First-principles data

GGA-PBEsol run on PbCdGeSe4 (No. 82) finished: volume = 30.3 Å³ per atom
GGA-PBEsol run on ordered Sn0.25Ge0.75Se (No. 12), +1% biaxial strain in the (001) plane finished: volume = 22.9 Å³ per atom
GGA-PBEsol run on ordered HfSnS3.5Se0.5 (No. 8), +2% biaxial strain in the (001) plane finished: energy relative to the unstrained cell = 5.068 meV/atom, mean in-plane stress, positive in tension = 1.774 GPa
DFT-LDA run on ordered TiCl1.5I1.5 (No. 38) (remark: doubtful) finished: density of states within about 0.2 eV of the Fermi level = 0.612 states/eV per atom, spin polarisation near the Fermi level = 23.25 %
GGA-PBE run on V4MnSb2 (I4/mcm) finished: volume = 16.5 Å³ per atom
r²SCAN run on IrPt3Ge2Si2 (No. 6), +3% biaxial strain in the (001) plane, other dimensions held finished: density of states within about 0.2 eV of the Fermi level = 0.291 states/eV per atom
GGA-PBE run on Mn-Fe-Co-Ni compound MnFe2Co4Ni5 (No. 25) finished: lattice constant a = 3.534 Å, lattice constant b = 3.553 Å, lattice constant c = 10.67 Å, density = 8.626 g/cm³, mean distance to the nearest neighbour = 2.494 Å, shortest distance from Ni to its first shell of neighbours = 2.487 Å
vdW-DF-cx run on L12 PtCu3 finished: lowest optical phonon at the zone centre (negative if imaginary) = 140.8 cm⁻¹